Calculated properties

Task: estimate the r2SCAN+D3(BJ) result for CdHgO₂ in Pmmn, No. 59 (remark: doubtful: the cell and its end members may not have kept one structure).
Answer: ΔH_mix relative to HgO (Pnma) and CdO (Pnma) 78.51 meV per atom